| Crystal | Space group | Case | Method | Remark | Result |
|---|---|---|---|---|---|
| wurtzite aluminum nitride | - | Zn incorporated on the Al sublattice next to H at an interstitial site (Zn(Al)–Hᵢ), charge -1, spin 1/2, about Cs symmetry, nucleus: Al with 4 N at 1.88 to 1.91 Å and 1 H at 1.96 Å, 1.96 Å from the atom with the most spin, mean of 2 alike | PBEsol on HSE06 geometries | this charge is never the stable one; the isotropic part lacks core polarization | ²⁷Al Fermi contact coupling A_iso -3.75 MHz; ²⁷Al anisotropic hyperfine constant b (A∥ = a + 2b) 1.75 MHz |
| diamond-cubic germanium | - | S on a lattice site next to the vacancy (S(Ge)–V(Ge)), net spin 0 μB at charge 0 and 1 μB at charge -1 | DD-r2SCAN | the spin is unsure; depends on the cell's size; such values missed their lab check | Franck–Condon relaxation energy in charge state 0 after a vertical transition from charge state -1 0.03 eV; Huang–Rhys factor in charge state 0, starting from the geometry of charge state -1 3.5; effective vibrational quantum ħΩ at charge 0 along the generalized coordinate Q between charge states 0 and -1 9 meV; Franck–Condon relaxation energy in charge state -1 after a vertical transition from charge state 0 0.05 eV; Huang–Rhys factor in charge state -1, starting from the geometry of charge state 0 4.8; effective vibrational quantum ħΩ at charge -1 along the generalized coordinate Q between charge states 0 and -1 10 meV |
| rearranged form of fluorinated β-Ga2O3(010), with terminal F and bridging F | - | recoil ejection of F from the surface, kick 25° from the outward normal at a random open azimuth to the F atom, which has 1 F-Ga bond to the surface and is outermost, 1.37 nm² cell at 0 K | r2SCAN molecular dynamics | not checked against measurements | estimated outward kinetic energy Ek retained by the fluorine atom after ejection by a recoil of 6.078 eV 0.14 eV; estimated outward kinetic energy Ek retained by the fluorine atom after ejection by a recoil of 6.536 eV 0.50 eV; estimated outward kinetic energy Ek retained by the fluorine atom after ejection by a recoil of 8.305 eV 1.95 eV |
| HfZrO₄ (HZO) | Pc | Si incorporated on the Hf sublattice next to a Hf vacancy (Si(Hf)–V(Hf)), polar orthorhombic phase, Hf and Zr in alternate (001) planes, charge -4, C1 symmetry, local vibrational mode: the 2nd highest of 3, mainly a stretch of O-Si | RPBE at r2SCAN's lattice | its lab check passed, but had no case like this | harmonic vibrational frequency 849 cm⁻¹ |
| clean (101) face of TiO₂ in the anatase structure | - | F atom (in C4F6; bonded to C; F-C 1.34 Å; one of 3 alike) of reacted hexafluorobutadiene (rearranged), coverage 0.86 per nm² | HSE06 ΔSCF on r2SCAN+rVV10 geometries | its lab check passed, but had no case like this; other products may be lower | F 1s binding energy (referenced to the vacuum level of the adsorbate-free surface, calibrated to one measured line) 693.55 eV |
| 4H-SiC | P63mc | Mg on Si's site next to Ti on Si's site, 4H polytype, charge -1, spin 1/2, on the quasi-cubic site of Si and the quasi-cubic site of Si, about C1 symmetry, nucleus: Si with 4 C at 1.85 to 1.88 Å, 1.85 Å from the atom with the most spin | r2SCAN on HSE06 geometries | the isotropic part lacks core polarization | ²⁹Si isotropic hyperfine coupling constant 27.0 MHz; axial spin-dipolar term b of the ²⁹Si A-tensor (A∥ = a_iso + 2b) 0.79 MHz |
| InAl3As4 | P-43m | Cd on In's site, an ordered alloy | r2SCAN | - | closest cadmium–arsenic distance, charge state 0 2.59 Å; cadmium displacement from the lattice site in the 0 charge state 0.04 Å; closest cadmium–arsenic distance, charge state -1 2.61 Å; cadmium displacement from the lattice site in the -1 charge state 0.00 Å |
| SiH₂I₂* → SiH₂I* + I* on the Si-terminated MnP-type RhSi(011) surface (b < a < c setting) with 12.6 Si nm⁻² preadsorbed | - | 1.58 nm² cell | harmonic transition-state theory on RPBE//rev-vdW-DF2 | the search may have missed a lower arrangement of the layer | log10 of the reverse rate coefficient in s⁻¹ per surface site at 300 °C, for unit coverages of the reacting species 1.2; log10 of the probability of reaction per surface impingement from the gas at 300 °C -9.6 |
| HfF4(100) | - | ligand transfer F* + SiCl4 → Cl* + SiFCl3, which hands Cl to a top Hf atom (originally bonded to 6 F; already with 2 Cl in place of as many F), 1.52 nm² cell | r2SCAN+rVV10 | this method missed its lab check on barriers; other bonds change too | reverse barrier from the adsorbed products 1.45 eV |
| (100)-oriented MgO with a clean surface | - | ligand transfer O* + CH3COCl → O-CO(CH3)* + Cl*, which hands Cl to a top Mg atom (originally bonded to 5 O), 1.41 nm² cell | r2SCAN+rVV10 | not checked against measurements | adsorption energy of the unreacted molecule (negative = exothermic) -0.56 eV; reaction energy from the separated reactants to the product -1.48 eV |
| β-Si3N4(10-10) with 4.5 NH2 and 4.5 NH per nm² | - | etch step (*N)3Si(NH2) + HCl(g) → (*N)3SiCl + NH3(g) (HCl replacing NH2), 1.32 nm² cell | r2SCAN+rVV10 | a proton is already shared or passed in the adsorbed state; the saddle covers only a later part of the step | zero-point vibrational energy (ZPVE) correction to the barrier height from the adsorbed state 0.02 eV |
| SiI₂N(CH₃)₂ on the Si-terminated ZrSi₂(021) surface (axes c < a < b) | - | - | rev-vdW-DF2 | some starts fell apart, so it may be short-lived | internal N-Si bond length of the adsorbate 1.91 Å; maximum Si-I bond length within the adsorbate 2.86 Å |
| (101)-oriented alpha-cristobalite SiO₂ with 4.9 Q3 Si-OH surface sites per nm² | - | band of the bend of OH bonded to Si (mixed with the rock of CH3 bonded to Si; Si-O stretch of OH bonded to Si; 2 modes per cell) at the reacting site after the step O-H* + SiMe3(NMe2) → O-SiMe3* + HNMe2, 1.6 nm² cell | PBEsol | not checked against measurements; the product may have lower forms | IR intensity per cell with the field normal to the surface 210 km/mol |
| 2H-molybdenum diselenide | - | Er incorporated on the Mo sublattice (Er(Mo)) | HSE06 | the carriers may be the host's own; not checked against measurements | zero-phonon line (ZPL) for electron capture at q = 0 1.13 eV; relaxation energy for electron capture in charge state 0 0.03 eV; PL peak position for radiative electron capture by the 0 charge state 1.10 eV; spectral width of the emission at T = 300 K (e⁻ capture, initial q = 0) 0.09 eV |
| m-hafnium oxide | - | La incorporated on the Hf sublattice next to Li at an interstitial site (La(Hf)–Liᵢ), charge +1, spin 1/2, about C1 symmetry, nucleus: O with 3 Hf at 2.03 to 2.13 Å, 2.74 Å from the atom with the most spin | HSE06 | - | ¹⁷O isotropic hyperfine coupling constant -4.25 MHz; axial component of the ¹⁷O hyperfine tensor, (A∥ − A_iso)/2 -4.08 MHz; Voronoi spin population of the atom 0.022 electrons; atomic s spin population ρs (PAW sphere) 0.001 electrons; l = 1 component of the spin population in the atom's PAW sphere 0.019 electrons |
| OH⁻-mediated Si–N bond scission in the SiCN model cluster SiF₃-N(CH₃)SiH₃ in water | - | 3 further explicit waters, etchant at 1 mol/L, an alternative to the lowest path found, associative path | ωB97M-V/SMD//B3LYP-D4 | this method missed its lab check; ωB97M-V's Si-N barriers are far below those from measured etch rates | Gibbs energy of activation at 25 °C taken as the largest increase from the reactants or any preceding minimum 56.3 kJ/mol |